Task: estimate the SCAN result for FeCo₂Ni (P4/mmm, tetragonal).
Answer: density of states within about 0.2 eV of the Fermi level 0.678 states/eV per atom, mean Fermi velocity 4.204 10⁵ m/s, spin polarisation near the Fermi level -62.28 % and largest spin moment on one atom 2.961 μB

Experiment gives ZnS (R3m) a = 3.82, c = 46.8 Å (15R, hexagonal axes). Experiment gives ZnS (wurtzite, P63mc) a density of 4.09 g/cm³ (natural mineral).
Task: estimate the PBE result for 15R-ZnS.
Answer: lattice constant a 3.849 Å, lattice constant c 47.22 Å, density 4.007 g/cm³, mean distance to the nearest neighbour 2.357 Å and shortest distance from Zn to another atom 2.357 Å